Calculated properties

With DFT-r2SCAN, we obtain for interstitial hydrogen in amorphous indium tin zinc oxide (In:Sn:Zn = 1:1:1) (realization no. 5 of the 150-atom cell, electron chemical potential at the CBM, atomic reference ½H2) (remark: a learned potential made the glass; the activation energy is too high, to judge by measurements on In-Ga-Zn oxides) a lowest formation energy plus long-range migration barrier (charge +1) of -0.15 eV.

With HISS, we obtain for interstitial hydrogen in amorphous tin zinc oxide (Sn:Zn = 1:2) (realization no. 3 of the 154-atom cell, electron chemical potential at the CBM, atomic reference ½H2) (remark: a learned potential made the glass; the activation energy is too high, to judge by measurements on In-Ga-Zn oxides) a lowest formation energy plus long-range migration barrier (charge +1) of 0.69 eV.